Ti3ZnN (space group #63) by the RPA on formation and cohesion (on r²SCAN's orbitals) => RPA cohesive energy 4.83 eV/atom
CuAu-I-type MnPd by the RPA on formation and cohesion (on r²SCAN's orbitals) => RPA cohesive energy 3.60 eV/atom
Sc2TiPt3 (space group Immm) by the RPA on formation and cohesion (on r²SCAN's orbitals) => RPA cohesive energy 6.02 eV/atom
Zr3SnO8 (space group #1) by the RPA on formation and cohesion (on r²SCAN's orbitals) => RPA cohesive energy 6.62 eV/atom
C49 TiSi2 (space group Cmcm) by the RPA on formation and cohesion (on r²SCAN's orbitals) => RPA cohesive energy 4.97 eV/atom
Pt7Sn (space group Fm-3m) by the RPA on formation and cohesion (on r²SCAN's orbitals) => RPA cohesive energy 5.52 eV/atom
Y2Zr2N3 (space group C2/m) by the RPA on formation and cohesion (on r²SCAN's orbitals) => RPA cohesive energy 6.57 eV/atom
Ti4GeSi3 (space group P21/m) by the RPA on formation and cohesion (on r²SCAN's orbitals) => RPA cohesive energy 5.12 eV/atom
Ti3SiN (space group #63) by the RPA on formation and cohesion (on r²SCAN's orbitals) => RPA cohesive energy 5.78 eV/atom
AcPt2In (space group #194) by the RPA on formation and cohesion (on r²SCAN's orbitals) => RPA cohesive energy 5.25 eV/atom
rock-salt ScAs (space group Fm-3m) by the RPA on formation and cohesion (on r²SCAN's orbitals) => RPA cohesive energy 4.85 eV/atom; vs expt.: cohesive energy 945 kJ/mol (heats of formation)
Fe2Co3Ge (space group #164) by the RPA on formation and cohesion (on r²SCAN's orbitals) => RPA cohesive energy 4.30 eV/atom